We ran DFT-r2SCAN on V_Tb^× in TbNi4Au [F-43m] (24-atom cell) and found that its electronic density of states near the Fermi level (within about 0.4 eV) is 1.248 states/eV per atom, its spin polarization around the Fermi energy is -70.80 %, its total spin moment m_s of the cell is 26.4 Bohr magnetons and its maximum atom-resolved spin moment is 5.916 Bohr magnetons.
We ran DFT-PBEsol on V3Si4Ge2 [C2] and found that its electronic density of states near the Fermi level (within about 0.4 eV) is 0.488 states/eV per atom and its ΔH_mix relative to VSi2 (P6222) and VGe2 (P6222) is 25.33 meV atom⁻¹.
When La3Cu4Zn7 [C2/m] is calculated with DFT-r2SCAN, the electronic density of states near the Fermi level (within about 0.4 eV) is 0.519 states/eV per atom.
When Bi substituting for S (next to 1 Co and 3 Ni) in FeCoNi4S8 [I-4m2] (1 in 16) is calculated with DFT (LDA), the electronic density of states near the Fermi level (within about 0.4 eV) is 0.574 states/eV per atom.
When P_Se in Sc2SeS [P63/mmc] (1 in 8) is calculated with r2SCAN+rVV10+SOC, the electronic density of states near the Fermi level (within about 0.4 eV) is 0.376 states/eV per atom.
We ran DFT-HSE06 on Fe_In (6-fold site) in Pt2In3 [P-3m1] (16.7% Fe) and found that its electronic density of states near the Fermi level (within about 0.4 eV) is 0.254 states/eV per atom, its spin polarization around the Fermi energy is -5.30 %, its total spin moment m_s of the cell is 3.494 Bohr magnetons and its maximum atom-resolved spin moment is 3.532 Bohr magnetons.
We ran DFT-r2SCAN on Sr3CaPt2Pd [R3m] and found that its electronic density of states near the Fermi level (within about 0.4 eV) is 0.316 states/eV per atom, its polycrystalline shear modulus in the Voigt-Reuss-Hill approximation is 20.76 GPa, its VRH-averaged elastic modulus E is 54.40 GPa, its ΔH_mix relative to Ca4Pt2Pd (R-3m) and Sr4Pt2Pd (R-3m) is 18.61 meV atom⁻¹, its ν_VRH is 0.310 and its speed of sound (longitudinal, polycrystalline) is 3.294 km/s.
We ran TM on Y2NbIr3 [P63/mmc] and found that its electronic density of states near the Fermi level (within about 0.4 eV) is 0.683 states/eV per atom.
When Sn_Ti in Ti2C [I41/amd] (1 in 16) is calculated with DFT-r2SCAN, the electronic density of states near the Fermi level (within about 0.4 eV) is 0.528 states/eV per atom.
When Cl_B in AlB2-type TiB2 [P6/mmm] (1 in 16) is calculated with DFT-HSE06, the electronic density of states near the Fermi level (within about 0.4 eV) is 0.282 states/eV per atom.
We ran DFT-HSE06 on the (0001) surface of Ni2Se3 [R-3c] (10.4 Å film) and found that its electronic density of states near the Fermi level (within about 0.4 eV) is 0.487 states/eV per atom.
We ran AM05 on V_Ru^× in RuIn2 [P4/mmm] (24-atom cell) and found that its electronic density of states near the Fermi level (within about 0.4 eV) is 0.496 states/eV per atom.
When a neutral Cl vacancy in AmOCl [P4/nmm] (24-atom cell) is calculated with LDA+U (remark: doubtful), the electronic density of states near the Fermi level (within about 0.4 eV) is 0.297 states/eV per atom and the spin polarization around the Fermi energy is 100 %.
When Re_Pt in PtTe [R-3m] (1 in 14) is calculated with optB88-vdW, the electronic density of states near the Fermi level (within about 0.4 eV) is 0.488 states/eV per atom.
When B_N (site 3 of 5) in Ti4Mo4C3N5 [P3m1] (6.67% B) is calculated with DFT-PBEsol, the electronic density of states near the Fermi level (within about 0.4 eV) is 0.520 states/eV per atom.
When V_Zr^× (13-fold site) in Zr6MnSn2 [P-62m] (27-atom cell) is calculated with r2SCAN+SOC, the electronic density of states near the Fermi level (within about 0.4 eV) is 0.971 states/eV per atom.
We ran BLYP on Ca substituting for Sn in Ta3Sn [Pm-3n] (1 in 8) and found that its electronic density of states near the Fermi level (within about 0.4 eV) is 0.974 states/eV per atom.
We ran OFR2 on Au5Ag2Zn5 [C2/m] and found that its electronic density of states near the Fermi level (within about 0.4 eV) is 0.287 states/eV per atom.
When a neutral Fe vacancy in HfFe4Pd [F-43m] (24-atom cell) is calculated with DFT-PBEsol, the electronic density of states near the Fermi level (within about 0.4 eV) is 1.057 states/eV per atom, the spin polarization around the Fermi energy is -19.95 %, the total spin moment m_s of the cell is 28.97 Bohr magnetons and the maximum atom-resolved spin moment is 2.158 Bohr magnetons.
When O_i^× in CrPt3 [I4/mmm] (32-atom cell) is calculated with DFT (LDA), the electronic density of states near the Fermi level (within about 0.4 eV) is 1.054 states/eV per atom, the total spin moment m_s of the cell is 0.003 Bohr magnetons and the maximum atom-resolved spin moment is 1.964 Bohr magnetons.
We ran DFT-PBEsol on Ni6Ge2Si [P-62m] and found that its electronic density of states near the Fermi level (within about 0.4 eV) is 0.448 states/eV per atom.
We ran r2SCAN+SOC on Sc6Pd5In [C2/m] and found that its electronic density of states near the Fermi level (within about 0.4 eV) is 0.652 states/eV per atom.
When P_C (next to 3 Ge and 1 Si) in Ge3SiC [Cm] (1 in 6) is calculated with DFT (LDA), the electronic density of states near the Fermi level (within about 0.4 eV) is 0.127 states/eV per atom.
When V_N^× (next to 3 Ta and 3 W) in Ta2WN3 [P-6m2] (24-atom cell) is calculated with MS-PBEl, the electronic density of states near the Fermi level (within about 0.4 eV) is 0.246 states/eV per atom.
When Zr2CuGe4 [Cmcm] is calculated with v2-sregTM, the electronic density of states near the Fermi level (within about 0.4 eV) is 0.296 states/eV per atom.
We ran r2SCAN+rVV10 on Pd5Ni [C2/m] and found that its electronic density of states near the Fermi level (within about 0.4 eV) is 1.084 states/eV per atom, its spin polarization around the Fermi energy is -40.93 % and its maximum atom-resolved spin moment is 1.256 Bohr magnetons.
When Pd3Bi3Sb [R-3] is calculated with vdW-DF-C09, the electronic density of states near the Fermi level (within about 0.4 eV) is 0.470 states/eV per atom.
We ran DFT-r2SCAN on Ni3Ge [P63/mmc] and found that its electronic density of states near the Fermi level (within about 0.4 eV) is 0.835 states/eV per atom.
We ran DFT-PBEsol on Sb substituting for As (site 1 of 2) in Hf2As [P31m] (1 in 9) and found that its electronic density of states near the Fermi level (within about 0.4 eV) is 0.691 states/eV per atom.
When Y_Pd in delta-Pd2Al3 (1 in 18) is calculated with DFT-HSE06, the electronic density of states near the Fermi level (within about 0.4 eV) is 0.205 states/eV per atom.
We ran vdW-DF2 on V_Fe^× (site 2 of 3) in ScFe12 [Immm] (26-atom cell) and found that its electronic density of states near the Fermi level (within about 0.4 eV) is 1.268 states/eV per atom, its spin polarization around the Fermi energy is -1.81 %, its total spin moment m_s of the cell is 46.45 Bohr magnetons and its maximum atom-resolved spin moment is 2.889 Bohr magnetons.
We ran DFT-r2SCAN on CaYPt2 [Fm-3m] and found that its electronic density of states near the Fermi level (within about 0.4 eV) is 0.410 states/eV per atom.